Calculated properties

According to ωB97X-D3(BJ), the gas-phase reaction CoCp(CO)2 + Si(OH)(OSiH3)3 → Co(OH)(CO)2 + Si(OSiH3)3(cyclo[CHCHCHCHCH]) (second reactant: a molecular model of a lone silanol; surface modeled: silica) has a new Co–O bond length in the first product of 1.80 angstrom, a Mayer bond index for the Co-O bond formed in the first product of 0.87, a Hirshfeld stockholder charge on the first product's cobalt atom of 0.22 e, a d(Si–C) of the new bond in the second product of 1.87 angstrom, a Si–C Mayer bond order in the second product (new bond) of 0.98 and a Si Hirshfeld charge (reaction site, product 2) of 0.56 e.